Calculated properties

r2SCAN meta-GGA predicts that LiO₆TiV₂ in Cm, no. 8 (remark: doubtful: it includes the strain energy of another functional's geometry) has a formation energy of -2.78 eV atom⁻¹. GFN1-xTB (tight binding) gives Si4GeSn3 in P2 (-3% biaxial strain in the (001) plane, other dimensions held) a strain-induced change in total energy of 13.98 meV/atom and a mean in-plane stress (negative in compression) of -1.034 GPa.